First-principles data

crystal, space group, functional, result
Cs₂BiReO₆, "Fm3̄m, cubic", DFT-r2SCAN, energy of formation -1.69 eV per atom
Sc₃MnC₄, "Immm, orthorhombic", DFT-r2SCAN, largest atomic moment 2.56 μB; magnetisation 0.00 T; size of the spin polarisation at Fermi level 0.0 %; lead of parallel spins over the best other order -43 meV per magnetic atom